Calculations on lithium replacing zinc paired with tungsten replacing indium in monoclinic indium gallium zinc oxide InGaZnO$_4$ (space group P2/m) (Ga and Zn ordered in rows, charge +1, spin 1/2, on the In site with 6 O at a mean 2.19 Å, about C1 symmetry, nucleus: Zn with 4 O at 1.94 to 2.06 Å, 3.51 Å from the atom with the most spin) with DFT-HSE06 (remark: sensitive to the k-mesh; the isotropic part lacks core polarization) yield a principal ⁶⁷Zn hyperfine value (smallest in size) of 4.04 MHz, a principal ⁶⁷Zn hyperfine value (middle in size) of 4.12 MHz and a principal ⁶⁷Zn hyperfine value (largest in size) of 4.93 MHz. Calculations on aluminum replacing zinc paired with copper replacing zinc in wurtzite ZnO (space group P6$_3$mc) (charge +1, spin 1/2, about Cs symmetry, nucleus: Zn with 4 O at 1.96 to 1.97 Å, 3.28 Å from the atom with the most spin, mean of 2 alike) with DFT-HSE06 (remark: the isotropic part lacks core polarization) yield a principal ⁶⁷Zn hyperfine value (smallest in size) of -0.90 MHz, a principal ⁶⁷Zn hyperfine value (middle in size) of -1.38 MHz and a principal ⁶⁷Zn hyperfine value (largest in size) of -1.48 MHz. With DFT-HSE06, we obtain for substitutional tellurium paired with substitutional zinc in diamond cubic Si (space group Fd$\bar{3}$m) (charge +1, spin 1/2, about Cs symmetry, nucleus: Zn with 3 Si at 2.32 to 2.39 Å and 1 Te at 2.69 Å, part of the defect, 2.39 Å from the atom with the most spin) (remark: probably depends on the cell's size; the isotropic part lacks core polarization) a principal ⁶⁷Zn hyperfine value (smallest in size) of -1.25 MHz, a principal ⁶⁷Zn hyperfine value (middle in size) of -30.3 MHz and a principal ⁶⁷Zn hyperfine value (largest in size) of -32.8 MHz. With DFT-HSE06, we obtain for Mg on Ga's site next to Zn on Ga's site in wurtzite GaN (space group P63mc) (charge 0, spin 1, about Cs symmetry, nucleus: Zn with 4 N at 1.97 to 2.08 Å, part of the defect, 2.08 Å from the atom with the most spin) (remark: probably depends on the cell's size; the isotropic part lacks core polarization) a principal ⁶⁷Zn hyperfine value (smallest in size) of -28.3 MHz, a principal ⁶⁷Zn hyperfine value (middle in size) of -34.4 MHz and a principal ⁶⁷Zn hyperfine value (largest in size) of -37.9 MHz.